{"compound": "scheelite-type NaO4I", "space_group": "I41/a", "method": "DFT-PBE", "εs": 9.3, "expt.": "static permittivity 6.3 (scheelite structure, polycrystal, 298 K)"}
{"compound": "LiNaO", "space_group": "P4/nmm", "system": "-0.8% biaxial strain in the (001) plane", "method": "DFT-PBEsol", "εs": 9.6}
{"compound": "rhombohedral AlF3", "system": "+0.75% shear, axes [1-100] and [11-20]", "method": "DFT-PBEsol", "εs": 4.8, "expt.": "unstrained AlF3 (R-3c): static permittivity 6"}
{"compound": "hexagonal GaP", "system": "uniaxial strain ∥ [11-20]: +1.2%", "method": "DFT-PBE", "remark": "doubtful", "εs": 12.6, "expt.": "unstrained GaP (cubic, F-43m): static permittivity 11.1"}